Calculations on the O(C)–O(C) complex in 4H-CSi (polytype 4H, defect charge -1, local symmetry C1) with RPBE at r²SCAN's lattice yield a bond length O-Si (the shortest at the defect) of 1.687 Å and a mean distance from O to 2 Si neighbours (for the defect's O with the longer distance to its nearest Si) of 1.783 Å.